| Compound | System | Method | Remark | IR intensity per cell with the field normal to the surface [km/mol] |
|---|---|---|---|---|
| otherwise H-covered Si(110) | band of the symmetric Ge-H stretch of GeH3 bonded to Si (one mode per cell) at the reacting site before the step GeH3* → GeH* + H2(g) (at two bonded surface atoms (Si-GeH3 and Si-H)), 1.3 nm² cell | PBEsol | not checked against measurements | 39 |
| alpha-cristobalite SiO2 (101) surface carrying 4.9 × 10¹⁴ single silanols/cm² | band of the Hf-N stretch of NH2 bonded to Hf and N (mixed with the skeletal bend at NH bonded to Hf and N; one mode per cell) at the reacting site after the step O-HfCl3* + N2H4 → O-HfCl2(NHNH2)* + HCl (earlier: HfCl4 binds at O-H and loses Cl as HCl), 1.6 nm² cell | PBEsol | not checked against measurements; the product may have lower forms; less sure, as it couples to atoms that were held | 0.0 |
| β-Si3N4(0001) with 6.0 NH2 and 6.0 NH per nm² | band of the antisymmetric C-H stretch of CH3 bonded to C (4 modes per cell) at the reacting site after the step N-H* + Hf(MeCp)2Me(OMe) → N-Hf(MeCp)2(OMe)* + CH4, 1.5 nm² cell | PBEsol | not checked against measurements; the product may have lower forms | 6.8 |